First-principles data

According to PET-OMat-S (machine-learned potential), B20 nickel monosilicide(001) [P2$_1$3] (slab thickness = 8.9 Å) has an E$_{surf}$ of 0.85 J/m².
At the r2SCAN level, the (11-20) surface plane of La-Ni-In compound LaNi$_2$In [R-3m] (slab thickness = 6.6 Å) shows an E$_{surf}$ of 1.22 J/m².
At the MACE-MPA-0 (machine-learned potential) level, the (11-20) surface plane of lutetium bismuth oxide LuBiO$_2$ [R-3m] (slab thickness = 3.4 Å) shows an E$_{surf}$ of 0.96 J/m².
At the HSEsol level, the (100) surface plane of Mg-Zn compound Mg$_5$Zn$_4$ [I4/mmm] (slab thickness = 8.7 Å) (remark: doubtful: it includes the strain energy of another functional's geometry) shows an E$_{surf}$ of 0.83 J/m².
According to r2SCAN, the (001) surface plane of Au-Ag-Zn compound Au$_3$Ag$_2$Zn$_2$ [C2/m] (slab thickness = 18.9 Å) has an E$_{surf}$ of 1.19 J/m².
According to r2SCAN, the (110) surface of HfPtNiIn [F-43m] (9.0 Å film) has an E$_{surf}$ of 1.48 J/m².
According to PBEsol, the (001) surface of YNi4As2 [P42/mnm] (3.7 Å film) has an E$_{surf}$ of 1.66 J/m².
At the HSE06 level, the (11-20) surface plane of Sr-Mg-Ag-Zn compound SrMgAg$_2$Zn$_2$ [P-3m1] (slab thickness = 6.8 Å) (remark: doubtful: it includes the strain energy of another functional's geometry) shows an E$_{surf}$ of 0.79 J/m².
At the rev-vdW-DF2 level, the (100) surface of Ca3RhCu [Pmmn] (12.6 Å film) (remark: doubtful: it includes the strain energy of another functional's geometry) shows an E$_{surf}$ of 0.94 J/m².
According to PBEsol, the (11-20) surface plane of titanium niobium carbide TiNb$_3$C$_3$ [R3m] (slab thickness = 7.7 Å) has an E$_{surf}$ of 3.43 J/m².
According to HSE06, the (110) surface of TaMo8 [I4/mmm] (13.3 Å film) (remark: doubtful: it includes the strain energy of another functional's geometry) has an E$_{surf}$ of 3.28 J/m².
According to MACE-MPA-0 (machine-learned potential), the (10-10) surface plane of Ta-Ru-Fe compound Ta$_2$RuFe$_3$ [P6$_3$/mmc] (slab thickness = 12.4 Å) has an E$_{surf}$ of 2.54 J/m².
According to r2SCAN+rVV10, the (10-10) surface plane of La-Ru-Ni-Ga compound LaRu$_2$NiGa$_4$ [R-3m] (slab thickness = 6.0 Å) (remark: doubtful: it includes the strain energy of another functional's geometry) has an E$_{surf}$ of 1.90 J/m².
According to PBEsol, the (10-10) surface plane of gallium aluminum antimonide Ga$_2$AlSb$_3$ [P6$_3$mc] (slab thickness = 11.2 Å) has an E$_{surf}$ of 0.50 J/m².
At the PET-OMat-S (machine-learned potential) level, the (10-10) surface plane of Nb-Cu-Al compound Nb$_2$CuAl$_3$ [P6$_3$/mmc] (slab thickness = 8.8 Å) shows an E$_{surf}$ of 1.90 J/m².
At the vdW-DF-C09 level, the (110) surface plane of Ru-Pt compound RuPt$_5$ [P4/mmm] (slab thickness = 7.7 Å) (remark: doubtful: it includes the strain energy of another functional's geometry) shows an E$_{surf}$ of 2.78 J/m².
At the PET-MAD-S 1.6 (machine-learned potential) level, CsTaSBr$_4$(100) [C2] (slab thickness = 16.9 Å) shows an E$_{surf}$ of 0.04 J/m².
According to MACE-MPA-0 (machine-learned potential), the (10-10) surface of Ti3Ir2Zn3 [P-62m] (12.0 Å film) has an E$_{surf}$ of 2.04 J/m².
According to PBEsol, the (11-20) surface plane of zirconium niobium ruthenium carbide ZrNbRuC [P-6m2] (slab thickness = 4.7 Å) has an E$_{surf}$ of 2.53 J/m².
According to BEEF-vdW, the (10-11) surface of Pd2Te3 [R-3m] (14.3 Å film) (remark: doubtful: it includes the strain energy of another functional's geometry) has an E$_{surf}$ of 0.53 J/m².
According to TM, MgCd$_4$S$_3$Te$_2$(100) [I-4m2] (slab thickness = 6.5 Å) (remark: doubtful: it includes the strain energy of another functional's geometry) has an E$_{surf}$ of 0.42 J/m².
At the PBEsol level, the (110) surface plane of Pt-Au compound Pt$_3$Au [P4/mmm] (slab thickness = 5.9 Å) shows an E$_{surf}$ of 1.99 J/m².
According to r2SCAN, CsNaPo(100) [P4/nmm] (slab thickness = 10.7 Å) has an E$_{surf}$ of 0.27 J/m².
At the WC level, the (100) surface of RbK2OsO4 [I-4m2] (15.8 Å film) (remark: doubtful: it includes the strain energy of another functional's geometry) shows an E$_{surf}$ of 0.51 J/m².